Calculated properties

Calculations on K<sub>2</sub>TaNbO<sub>6</sub> in P4/mmm, No. 123 (+2.4% [001] uniaxial strain, lateral dimensions fixed) with PBE (remark: without LO-TO splitting) yield a highest Γ-point phonon frequency of 697 1/cm.
Calculations on cubic perovskite LaMnO<sub>3</sub> (P = 3 GPa) with LDA yield an average DOS within approximately ±0.2 eV of the Fermi level of 0.259 states/eV per atom, a spin polarization P close to the Fermi level of -28.21 % and a max. atomic spin moment m<sub>s</sub> of 3.013 Bohr magnetons. In the lab, LaMnO3 (orthorhombic, Pnma) at ambient pressure shows an ordered moment of 3.87 μB (for Mn).